Calculated properties

We ran GGA-PBE on NbTaCu₂O₆ (No. 146) and found that its conduction-band effective mass is 0.57 m0.
We ran PBE+D3(BJ) on Al8Se5S3 (Pm) (+0.8% biaxial strain in the (001) plane) and found that its conduction-band effective mass is 0.49 m0.
When Sn₃ZrSe₈ (No. 164) (ε_biax = +1.5% in the (0001) plane, all other strains zero) is calculated with r²SCAN, the conduction-band effective mass is 0.42 m0.
We ran GGA-PBE on ZnCa₄O₅ (No. 139) and found that its conduction-band effective mass is 0.47 m0.
When GaIn5P3As3 (P3m1) is calculated with r²SCAN, the conduction-band effective mass is 0.05 m0.
We ran GGA-PBE on ScY2InO6 (R3) and found that its conduction-band effective mass is 0.48 m0.
We ran r²SCAN+D4 on AlGaSb₂ (No. 8) and found that its conduction-band effective mass is 0.12 m0.
We ran r²SCAN on AlInMgO₄ (No. 160) (ε = +2% along [1-100], all other strain components zero) and found that its conduction-band effective mass is 0.32 m0.